Simulation summary

According to HSE06 hybrid DFT, the (1 0 0) face of tetragonal PdFeP (P4/nmm, tetragonal) (10.8-Å-thick slab) has a calculated VBM–CBM gap of 0.00 eV. According to HSE06 hybrid DFT, a (11-20) film of Ti6GaN (about 12 Å thick (on the ordered crystal's own axes), with Zr for the outermost Ti) has a calculated VBM–CBM gap of 0.00 eV. At the HSE06 hybrid DFT level, the (11-20) face of hexagonal SnTaSe2 (P-6m2, hexagonal) (5.1-Å-thick slab) shows a calculated VBM–CBM gap of 0.00 eV. According to HSE06 hybrid DFT, monoclinic BiAuPtBaSb (P2_1/m, monoclinic) has a calculated VBM–CBM gap of 0.00 eV.